Computed values

Formula	Case	Theory	Remark	Result
(Lu, H) co-doped rutile TiO<sub>2</sub> (1 Ti-site Lu and 1 interstitial H in 16 f.u.)	most stable arrangement identified, P1 cell fully relaxed at 0 GPa	r2SCAN+rVV10	not checked against measurements; the rutile cell can't hold a distortion that may lower it; 4f levels left out	relative contribution of O orbitals to the VB edge 0.97; Ti contribution to the conduction band minimum 0.95; O contribution to the conduction band minimum 0.05
Bi-substituted BaZrO<sub>3</sub> perovskite (2 Bi replacing Ba, 1 Ba vacancy, 8-f.u. cell)	lowest-energy arrangement identified, zero stress, space group P4mm	r2SCAN+rVV10	not checked against measurements	relative contribution of O orbitals to the VB edge 0.98; Bi contribution to the conduction band minimum 0.41; Zr contribution to the conduction band minimum 0.39; O contribution to the conduction band minimum 0.16
anatase-type TiO<sub>2</sub>–SiO<sub>2</sub> superlattice with (100) stacking	(m, n) = (2, 2) cation layers, stress σ = 0, space group P2/m	r2SCAN+rVV10	not checked against measurements	relative contribution of O orbitals to the VB edge 0.98; Ti contribution to the conduction band minimum 0.91; O contribution to the conduction band minimum 0.08